Computed values

- C on O's site near the interface of amorphous Al2O3 on amorphous InGaZnO4, 6.9 Å into the amorphous InGaZnO4 from interface 1: HISS (remark: one site in one model; one charge is only metastable; the glass itself may hold the carrier; includes a wider rearrangement of the stack; an unsure charge correction; the same calculation in HSE06 missed its lab check) (+6/+4) charge transition level above the a-InGaZnO4 VBM 3.83 eV
- N on O's site with added F near the interface of amorphous SiO2 on amorphous InGaZnO4 (model 2), 1.5 Å into the amorphous InGaZnO4 from interface 1: TASK (remark: one site in one model; includes a wider rearrangement of the stack; the same calculation in HSE06 missed its lab check) (0/-1) charge transition level above the a-InGaZnO4 VBM 1.15 eV
- O vacancy with added H and F near the a-HfO2/a-InGaZnO4 interface, 0.0 Å from interface 1 on the amorphous HfO2 side: hybrid DFT (HSE06) (remark: one site in one model; one charge is only metastable; this method missed its lab check) (+2/0) charge transition level above the a-InGaZnO4 VBM 4.10 eV